Simulation summary

La on the Hf sublattice at the (101) twin boundary of monoclinic HfO₂, substituting on the most open Hf site, charge -1, one solute atom per 0.82 nm²
functional: r2SCAN
remark: not checked against measurements; no finite-size charge correction
bulk-to-segregation-site energy difference for the solute, substitutional in bulk HfO₂ as reference (negative = exothermic segregation): -0.83 eV